DFT results

With GGA-PBEsol, we obtain for In on Ni's site in Ni (Fm-3m) a site-projected magnetic moment at the solute, μ_solute of 0.0 μ_B and a defect-induced change in total magnetic moment of -2.5 μ_B.

Calculations on Ti at a substitutional site in hcp Co (P6_3/mmc, no. 194) with RPBE yield a site-projected magnetic moment at the solute, μ_solute of -0.7 μ_B and a defect-induced change in total magnetic moment of -4.5 μ_B.